{"formula": "SnCuNi3Ca2Si", "sg": "P3m1, #156", "xc": "r²SCAN+rVV10", "energy of formation [eV per atom]": -0.3}
{"formula": "MgCoCuZn", "sg": "Pmmm", "xc": "RPA@r²SCAN", "energy of formation [eV per atom]": 0.0}
{"formula": "AgFe2Ti3", "sg": "P4/mmm, #123", "xc": "PET-OMat-S (machine-learned potential)", "energy of formation [eV per atom]": -0.2}
{"formula": "W2HfS8", "sg": "P-3m1, #164", "xc": "rev-vdW-DF2", "energy of formation [eV per atom]": -0.6}
{"formula": "La3FeO6", "sg": "Cmc21", "case": "spins ferromagnetic", "xc": "WC", "remark": "doubtful: it includes the strain energy of another functional's geometry", "energy of formation [eV per atom]": -3.0}
{"formula": "Sn2CoNiLa", "sg": "P4/nmm, #129", "xc": "r²SCAN+rVV10", "remark": "doubtful: it includes the strain energy of another functional's geometry", "energy of formation [eV per atom]": -0.5}
{"formula": "In6PN2Sb3", "sg": "Cm, #8", "xc": "HSE06 hybrid DFT", "energy of formation [eV per atom]": 0.2}
{"formula": "PbRaCl6", "sg": "R-3, #148", "xc": "HSE06 hybrid DFT", "energy of formation [eV per atom]": -1.4}
{"formula": "Ni3Si", "sg": "Pm-3m", "xc": "HSE06 hybrid DFT", "energy of formation [eV per atom]": -0.4, "measured": "formation enthalpy -35.5 kcal/mol, or -0.385 eV/atom (β', cubic)"}
{"formula": "PtSn2TiSe8", "sg": "P2/m, #10", "xc": "PET-OMat-S+D3(BJ) (machine-learned potential)", "remark": "doubtful: it relaxed to a cell whose proportions differ from the given one's by over 8%", "energy of formation [eV per atom]": -0.5}
{"formula": "Pt8Rh", "sg": "I4/mmm, #139", "xc": "r²SCAN+SOC", "energy of formation [eV per atom]": 0.0}
{"formula": "NaSnSb", "sg": "P63mc", "xc": "GGA-PBEsol", "energy of formation [eV per atom]": -0.2}
{"formula": "Ni4Zr2HfGe4", "sg": "Immm, #71", "xc": "PET-OMat-S (machine-learned potential)", "energy of formation [eV per atom]": -0.7}
{"formula": "Al2AsSb", "sg": "R3m, #160", "xc": "DFT-LDA", "energy of formation [eV per atom]": -0.3}
{"formula": "C12H12N2Po2", "sg": "P-1, #2", "xc": "r²SCAN+D3(BJ)", "remark": "doubtful: the cell isn't fully relaxed", "energy of formation [eV per atom]": 0.0}
{"formula": "Al2CoRh", "sg": "Fm-3m, #225", "xc": "DFT-LDA", "energy of formation [eV per atom]": -0.8}